Computed values

| Crystal | Space group | Theory | Remark | Enthalpy of mixing ΔH_mix from the Fm-3m end members Cu₆ZnO₈ and Ag₆ZnO₈ [meV atom⁻¹] |
|---|---|---|---|---|
| orthorhombic Cu₅AgZnO₈ | Immm, orthorhombic | DFT-PBEsol | doubtful: the cell and its end members may not have kept one structure | 3.004 |